Calculated properties

bilayer of H-MoSeTe (Te-Mo-Se from the bottom) on H-MoSeTe (Se-Mo-Te from the bottom) with its upper layer shifted 5/12 of the cell's long diagonal from AbA AcA stacking, sites lettered from the bottom, anions in capitals, AbA BaB is at 1/3 by r2SCAN+rVV10 (remark: not checked against measurements) → total energy relative to the AbA BaB configuration 14.61 meV per unit cell, interlayer spacing d (between the facing atomic planes) 3.684 Å
antiparallel bilayer of H-WTe2 in AbA CbC stacking, sites lettered from the bottom, anions in capitals by rev-vdW-DF2 (remark: not checked against measurements; sensitive to the choice of valence shells) → total energy relative to the AbA BaB configuration 48.93 meV per unit cell, interlayer spacing d (between the facing atomic planes) 3.641 Å
a bilayer of H-WSeTe (Se-W-Te from the bottom) in AbA AcA stacking, sites lettered from the bottom, anions in capitals by LDA (remark: not checked against measurements) → total energy relative to the AbA BaB configuration 88.37 meV per unit cell, interlayer spacing d (between the facing atomic planes) 3.917 Å, potential step (top vacuum minus bottom vacuum) 1267.9 mV
bilayer of H-MoSTe (S-Mo-Te from the bottom) on H-MoSTe (Te-Mo-S from the bottom) midway between AbA BaB and AbA CbC stacking, sites lettered from the bottom, anions in capitals by rev-vdW-DF2 (remark: not checked against measurements; sensitive to the choice of valence shells) → total energy relative to the AbA BaB configuration 11.99 meV per unit cell, interlayer spacing d (between the facing atomic planes) 3.051 Å